DFT results

Q: What does rev-vdW-DF2 give for Al<sub>2</sub>W<sub>2</sub>S<sub>7</sub>O (Imm2) (remark: doubtful)?
A: The density of states within about 0.4 eV of the Fermi level is 0.283 states/eV per atom.

Task: estimate the WC result for PtSrAs (Fdd2).
Answer: density of states within about 0.4 eV of the Fermi level 0.418 states/eV per atom

Q: What does DFT (LDA) give for PdPtSe<sub>4</sub> (P-1)?
A: The density of states within about 0.4 eV of the Fermi level is 0.353 states/eV per atom.

Task: estimate the DFT-r2SCAN result for Ga<sub>3</sub>RuMn<sub>2</sub> (P4/mmm).
Answer: density of states within about 0.4 eV of the Fermi level 0.524 states/eV per atom, spin polarisation near the Fermi level -42.57 %, highest zone-centre vibration of the computed cell 251.8 cm⁻¹ and largest spin moment on one atom 3.662 μB

Q: What does r2SCAN+rVV10 give for TaVIr2O8 (Immm) (+0.5% biaxial strain in the (001) plane)?
A: The density of states within about 0.4 eV of the Fermi level is 0.307 states/eV per atom, the spin polarisation near the Fermi level is 27.87 % and the largest spin moment on one atom is 1.099 μB.

Q: What does PBEsol+D3(BJ) give for NiAs-type aluminium arsenide (P6<sub>3</sub>/mmc) (remark: doubtful)?
A: The density of states within about 0.4 eV of the Fermi level is 0.264 states/eV per atom.

Q: What does DFT-HSE06 give for PtRh<sub>2</sub>ScB (P4/mmm)?
A: The density of states within about 0.4 eV of the Fermi level is 0.062 states/eV per atom.

Q: What does DFT-HSE06 give for CuPtSr<sub>2</sub>P<sub>2</sub> (Amm2) (remark: doubtful)?
A: The density of states within about 0.4 eV of the Fermi level is 0.195 states/eV per atom.